Ba3MgAg2 (space group P4/mmm); r2SCAN; absorption cross section per particle volume (C$_{abs}$/V) for a small sphere immersed in water, 400 to 700 nm: 24 μm²/μm³; absorption cross section per particle volume (C$_{abs}$/V) for a small sphere immersed in water, 700 to 1350 nm: 16 μm²/μm³
Sr-Ag-In compound Sr$_{3}$Ag$_{2}$In$_{9}$ (space group #71); r2SCAN; absorption cross section per particle volume (C$_{abs}$/V) for a small sphere immersed in water, 400 to 700 nm: 13 μm²/μm³; absorption cross section per particle volume (C$_{abs}$/V) for a small sphere immersed in water, 700 to 1350 nm: 3.7 μm²/μm³
Ca-Sc-Al compound CaSc$_{3}$Al$_{8}$ (space group #156); r2SCAN; absorption cross section per particle volume (C$_{abs}$/V) for a small sphere immersed in water, 400 to 700 nm: 13 μm²/μm³; absorption cross section per particle volume (C$_{abs}$/V) for a small sphere immersed in water, 700 to 1350 nm: 5.2 μm²/μm³
Mg$_{2}$Pd$_{6}$BP (space group #2); r2SCAN; absorption cross section per particle volume (C$_{abs}$/V) for a small sphere immersed in water, 400 to 700 nm: 18 μm²/μm³; absorption cross section per particle volume (C$_{abs}$/V) for a small sphere immersed in water, 700 to 1350 nm: 6.4 μm²/μm³
Zr-Rh-Ga compound Zr$_{6}$Rh$_{7}$Ga$_{16}$ (space group #225); r2SCAN; absorption cross section per particle volume (C$_{abs}$/V) for a small sphere immersed in water, 400 to 700 nm: 14 μm²/μm³; absorption cross section per particle volume (C$_{abs}$/V) for a small sphere immersed in water, 700 to 1350 nm: 5.4 μm²/μm³
lithium scandium tin oxide (LiSc$_{2}$SnO) (space group #123); r2SCAN; absorption cross section per particle volume (C$_{abs}$/V) for a small sphere immersed in water, 400 to 700 nm: 14 μm²/μm³; absorption cross section per particle volume (C$_{abs}$/V) for a small sphere immersed in water, 700 to 1350 nm: 6.9 μm²/μm³
Sc4GeC2As (space group P-6m2); r2SCAN; absorption cross section per particle volume (C$_{abs}$/V) for a small sphere immersed in water, 400 to 700 nm: 21 μm²/μm³; absorption cross section per particle volume (C$_{abs}$/V) for a small sphere immersed in water, 700 to 1350 nm: 6.1 μm²/μm³
tantalum niobium boride (TaNb$_{2}$B$_{2}$) (space group #127); r2SCAN; absorption cross section per particle volume (C$_{abs}$/V) for a small sphere immersed in water, 400 to 700 nm: 12 μm²/μm³; absorption cross section per particle volume (C$_{abs}$/V) for a small sphere immersed in water, 700 to 1350 nm: 4.6 μm²/μm³
yttrium scandium germanide (YScGe$_{2}$) (space group #26); r2SCAN; absorption cross section per particle volume (C$_{abs}$/V) for a small sphere immersed in water, 400 to 700 nm: 12 μm²/μm³; absorption cross section per particle volume (C$_{abs}$/V) for a small sphere immersed in water, 700 to 1350 nm: 7.2 μm²/μm³
yttrium cobalt carbide (YCoC) (space group #123); r2SCAN; absorption cross section per particle volume (C$_{abs}$/V) for a small sphere immersed in water, 400 to 700 nm: 18 μm²/μm³; absorption cross section per particle volume (C$_{abs}$/V) for a small sphere immersed in water, 700 to 1350 nm: 5.7 μm²/μm³
Sc3CSb (space group Cmmm); r2SCAN; absorption cross section per particle volume (C$_{abs}$/V) for a small sphere immersed in water, 400 to 700 nm: 13 μm²/μm³; absorption cross section per particle volume (C$_{abs}$/V) for a small sphere immersed in water, 700 to 1350 nm: 7.5 μm²/μm³
silver iron oxide (Ag$_{3}$FeO$_{4}$) (space group #121); r2SCAN+U; absorption cross section per particle volume (C$_{abs}$/V) for a small sphere immersed in water, 400 to 700 nm: 8.7 μm²/μm³; absorption cross section per particle volume (C$_{abs}$/V) for a small sphere immersed in water, 700 to 1350 nm: 32 μm²/μm³